DFT results

| compound | space group | system | theory | remark | ΔE<sub>c</sub> relative to CdTe (HSE06, most stable surface) [eV] |
|---|---|---|---|---|---|
| rhombohedral WCa<sub>3</sub>O<sub>6</sub> | R-3 | (11-20)-oriented surface | band alignment (HSE06, as a correction to r2SCAN+rVV10) | from the mean of two faces 0.8 eV apart; about 0.6 eV more on a face of like energy | 2.82 |